Computed values

Compound & System & Method & Remark & Barrier height for polarization switching [meV per formula unit] & E$_{reversed}$ − E$_{initial}$ (dopants fixed in place) [meV per formula unit] & ½ΔP on switching, c-axis component [μC cm⁻²] \\
\hline
polar Pca2₁ phase of Hf$_{0.5}$Zr$_{0.5}$O$_2$ with 6.25 cat.% Gd and compensating vacancies on 1.56% of O sites & (111)-oriented film at +1% epitaxial strain, biaxial, one Hf$_{15}$Zr$_{15}$Gd$_2$O$_{63}$ special quasirandom structure, uniform switching through the t-phase & GGA-PBEsol & not checked against measurements; the tetragonal structure is distorted & 43.1 & 16.6 & 47.0 \\